At the harmonic transition-state theory on r2SCAN+rVV10//rev-vdW-DF2 level, the dissociation of adsorbed CH<sub>3</sub>CH(CH<sub>3</sub>)OH into adsorbed CH<sub>3</sub>CH(CH<sub>2</sub>)OH and H on CO-precovered Ru(0001) (9.8 CO per nm²) (1.02 nm² of surface per periodic cell) (remark: the same calculation in rev-vdW-DF2 missed its lab check on clean surfaces' barriers; any barrier to entering the layer is left out; may be too fast, as any rise to the separated fragments isn't counted) shows a log10 of the reaction probability per collision from the gas (300 °C, if the layer doesn't block it) of -2.8.